Calculated properties

A C atom (bonded to 3 H and N; one of 2 alike) of intact adsorbed HNMe2 on fluorinated monoclinic HfO2(001) surface with 7.6 bridging F atoms per nm² (areal coverage of 0.95 per square nanometer) was studied in PBEsol ΔSCF on r²SCAN+rVV10 geometries (remark: its lab check passed, but had no case like this; one of several forms of this termination; the surface is metastable, as it has a lower form), where its BE(C 1s) relative to E_vac of the surface prior to adsorption (single-line experimental calibration) equals 291.38 eV.